DFT results

formula	space group	case	method	remark	result
wurtzite ZnO	P63mc, #186	substitutional Ce impurity at the Zn site, defect charge +2, concentration 1e20 cm⁻³, carrier-phonon scattering not included	HSE06 (partly with r2SCAN force constants) + T-matrix and Boltzmann transport	the same calculation in r2SCAN missed its lab check on dopants that give free carriers; the defect's scattering is probably a little low	mean defect-induced phonon scattering rate at 1.5 THz 130 ns⁻¹; mean defect-induced phonon scattering rate at 2 THz 140 ns⁻¹; mean defect-induced phonon scattering rate at 3 THz 74 ns⁻¹; mean defect-induced phonon scattering rate at 4 THz 70 ns⁻¹
H-passivated 4H-SiC(000-1), one H per surface C, after H→F exchange of 9.2 atoms per nm²	-	removal of one surface atom as SiF4(g), 0.98 nm^2 surface supercell	HSE06//r2SCAN+rVV10	not checked against measurements; a rebuilt layer, which a real surface needn't reach; an upper bound; on the hexagonally stacked one of this polytype's two terraces; this coverage is unstable against its neighbours, or a lower structure was missed	removal energy at the easiest site found, with any ligands taken from the surface 8.63 eV
tantalum at a coherent Σ3 (111)[1-10] twin boundary in face-centered cubic iridium	-	substitutional at Ir site, 5.21 solute atoms/nm²	LAK + Landauer transport	the same calculation in r2SCAN missed its lab check on pure metals' clean boundaries; may not be converged	excess specific resistance relative to the clean boundary 0.323 fΩ m²; specific resistance 0.422 fΩ m²; average probability of electron reflection 44.0 %; G/A (Landauer) 1.041 ×10¹⁵ S/m²
α-cristobalite SiO2(101) with 4.9 single silanols per nm²	-	reaction O-AlCl2* + N2H4 → O-AlCl(NHNH2)* + HCl (co-reactant's ligand exchange; following O-H* + AlCl3 → O-AlCl2* + HCl; the grafted Al is bonded to one O and one OH of the surface), 1.63 nm² cell	r2SCAN+rVV10	includes a rearrangement of the surface	zero-point energy correction to the adsorption energy before reaction 0.09 eV
clean Pd(111)	-	F atom (bonded to 3 Pd of the surface; one of 2 alike) of reacted XeF2 (split into Xe (on Pd) and 2 × F (on Pd)), surface concentration Γ = 0.95 nm⁻²	r2SCAN ΔSCF on r2SCAN+rVV10 geometries	not checked against measurements; other products may be lower	BE(F 1s) + Φ(adsorbate-free surface) − BE(F 1s, F bonded to Xe in XeF2 gas) -4.03 eV; F 1s BE shift, initial-state part (adsorbate-free surface WF added, reference: F bonded to Xe in gas-phase XeF2) -0.48 eV; F 1s BE shift due to final-state effects, referenced to F bound to Xe in XeF2 vapor (WF of the adsorbate-free surface added to the BE) -3.55 eV
In-Ga-O in the amorphous phase (In:Ga at. ratio 1:5)	-	O atom (neighbours Ga at 1.85 Å (which has 4 O), Ga at 1.85 Å (4 O), Ga at 1.97 Å (5 O); 2.5 Å from the defect) at an O vacancy (charge 0; the missing O was bonded to 3 Ga; nearest metals Ga at 1.5 Å, Ga at 2.0 Å, Ga at 2.1 Å, In at 3.5 Å and Ga at 3.7 Å), broadened by 1 eV, energy scale aligned to the experimental peak of ZnO	r2SCAN with a full core hole	not checked against measurements; a learned potential made the glass	O K-edge absorption cross section at the 1st of 4 peaks 1.09 Mb; O K-edge absorption cross section at the 2nd of 4 peaks 0.75 Mb; maximum cross-section of the 3rd of 4 peaks in the O K-edge absorption spectrum 0.73 Mb; σ_peak (O K-edge, peak 4 of 4) 0.82 Mb
Si2H6* → 2 SiH3* on Si-terminated NbSi2(10-12) with 9.1 nm⁻² of preadsorbed Cl	-	cell cross-section 1.53 nm^2	r2SCAN+rVV10//rev-vdW-DF2	the same calculation in rev-vdW-DF2 missed its lab check on clean surfaces' barriers; the surface itself rearranges; the layer rearranges into a lower form than its reference; an adsorbed state may be short-lived; it may split as it lands; the layer has a lower arrangement that the search missed; counts from the reactant's rearranged layer; the top may be too high, as its layer is in a higher form than the reactant's; the search may have missed a lower arrangement of the layer; may include a further rebuilding of the surface; getting through the layer probably has a higher barrier; only an estimate, as no saddle converged	transition-state energy relative to the adsorbed reactant 1.70 eV
AlP (F-43m) with S on 1.56% of the P sites (3.8×10²⁰ cm⁻³)	-	periodic array of neutral dopants, at the undoped r2SCAN lattice, no spin-orbit coupling	TASK on r2SCAN geometries	not checked against measurements	band velocity at the Fermi surface normalized to the undoped band's (corrected for the dopant array's band folding) 1.01; retained spectral weight (unfolded band, Fermi surface) 95 %; contribution of sulfur orbitals to the band on the Fermi surface (FS) 1.8 %; projected weight of the undoped band on the atom to be replaced, at the Fermi surface 0.8 %